Compound; Symmetry; Case; Functional; Remark; Result
InGaPAs; Pmm2; (010) surface, 18.3 Å film; HSE06; -; electron affinity χ 4.01 eV
RhCo; P-3m1; (10-10) surface, 11.3 Å film; HISS; -; magnetization M 1.73 μ_B/atom
SrZn2AlSi(100); I4mm; 10.6 Å film; HSE06; -; work function 3.53 eV
MnFeSi2(100); P2_1; 13.3 Å film; PBEsol+DMFT; -; computed band gap 0.00 eV
LuYO4; -; (010) film, about 7 Å thick (on the ordered crystal's own axes); r²SCAN; -; electron affinity χ 1.25 eV
Cs3RbK2Sb2; P3m1; -; PET-MAD-S 1.6+D3(BJ) (machine-learned potential); -; "C44 6.25 GPa; Poisson's ratio from the Hill-averaged bulk and shear moduli 0.224; longitudinal wave velocity of the polycrystalline aggregate 2.410 km s⁻¹; shear sound speed (polycrystalline) 1.437 km s⁻¹; ΘD (elastic) 129.6 K"
KNaLiLaI6; R3; -; LDA; -; formation energy -1.70 eV per atom
Heusler Co2MnGa; Fm-3m; Re substituting for Ga, 12.5% Re; N12; doubtful: the average over energy may be far from the value at the Fermi level itself, and can even change the other way; spin polarization P close to the Fermi level 58.92 %
Y3Zn2Si4; C2/m; (110) surface, 11.3 Å film; HSE06; -; work function 3.45 eV
Hf4InGeN2; P-6m2; neutral In vacancy defect, 32-atom cell, from the pure elements; MACE-MPA-0 (machine-learned potential); -; ΔEf 1.57 eV
SrPdRhGe2; P4/nmm; neutral N interstitial, 30-atom cell; PBEsol; -; N(E) within ~0.4 eV of EF 0.391 states/eV per atom
perovskite YTiO3; Pnma; -; PBEsol+DMFT; -; "long-time d-shell moment in the paramagnet (maximum over sites) 0.878 Bohr magnetons; maximum instantaneous local moment of a d shell 1.332 Bohr magnetons"